Calculated properties

C13H10Cl2N2PtS in P-1 by r2SCAN+rVV10 => cohesive energy with spin-orbit coupling 4.99 eV/atom
intermetallic Hf3CuZn2 in P4/mmm by r2SCAN meta-GGA => cohesive energy with spin-orbit coupling 4.33 eV/atom
intermetallic Y9Mg4Pt in P63/mmc by r2SCAN meta-GGA => cohesive energy with spin-orbit coupling 3.77 eV/atom
CuScW2O8 in P-1 by r2SCAN meta-GGA => cohesive energy with spin-orbit coupling 6.21 eV/atom